Simulation summary

formula; space group; system; functional; defect formation energy [eV]
ordered Hf0.5Ti0.5Rh3; P4/mmm, tetragonal; neutral Rh on the Ti site, 32 atoms per supercell, pure elements as reference; r²SCAN+rVV10+SOC; 2.82
Cu8P; I4/mmm, tetragonal; neutral P on the Cu site (next to 10 Cu and 2 P), supercell size: 27 atoms, chemical potential limit: P-rich; DFT-PBEsol; 0.13